Computed values

Al3Ni2CoRu2 (R3m) / PBEsol+DMFT / highest long-lived on-site d-electron moment in the paramagnetic (PM) phase 1.670 Bohr magnetons / max. d-shell μ_inst 1.919 Bohr magnetons / QP mass enhancement 5.200
NiGe2 (nickel digermanide) (Pnnm) / SevenNet-0 (machine-learned potential) / Debye temperature ΘD from the average sound velocity 237.0 K